DFT results

Formula & Symmetry & System & Functional & Result \\
\hline
rhombohedral manganese(II) oxide & R-3m, No. 166 & -1.2% (0001) biaxial strain & rigid-ion Morse (force field) & highest Γ-point phonon frequency of the simulation cell 619.7 cm-1 \\
trigonal Ni2PtFe3 & P3m1, No. 156 & - & LDA & magnetic moment per atom 1.5 Bohr magnetons per atom \\